When orthorhombic BeCd2HgSe4 (beryllium cadmium mercury selenide) in Pmm2, #25 is calculated with GLLB-SC, the harmonic mean of the directional hole effective masses is 0.268 m_e.
We ran LDA on tetragonal Mg4CsPAs2 in P4/mmm, #123 ((100)-plane biaxial strain: +1%) and found that its E(ε) − E(0) is 1.124 meV atom⁻¹ and its average in-plane normal stress (+ tensile, − compressive) is 0.736 GPa.
When trigonal Ac2O3 (actinium oxide) in P-3m1, #164 (at 4 gigapascals) is calculated with r2SCAN+rVV10, the computed minimum vertical band gap is 4.243 eV.
We ran r2SCAN on tetragonal VCu2Zn intermetallic in P4/mmm, #123 and found that its enthalpy of formation is 0.01 eV/atom.